Simulation summary

[r2SCAN] InCaF₃ (R3̄c): crystallographic density Dx = 4.07 g/cm^3, cohesive energy = 4.58 eV/atom